| compound | symmetry | method | result |
|---|---|---|---|
| hexagonal-diamond Ge | P63/mmc | r²SCAN | Bader partial charge averaged over Ge sites 0.00 e |
| oxyapatite (Ca10O25P6) | - | r²SCAN | Bader partial charge averaged over Ca sites 1.65 e; Bader partial charge averaged over P sites 3.87 e; Bader partial charge averaged over O sites -1.59 e |
| CdCaBaBr6 | P-31c | r2SCAN+rVV10 | Bader partial charge averaged over Ba sites 1.60 e; Bader partial charge averaged over Ca sites 1.57 e; Bader partial charge averaged over Cd sites 1.11 e; Bader partial charge averaged over Br sites -0.71 e |
| GaMg14Si | P-6m2 | r²SCAN | Bader partial charge averaged over Ga sites -2.62 e; Bader partial charge averaged over Si sites -3.20 e |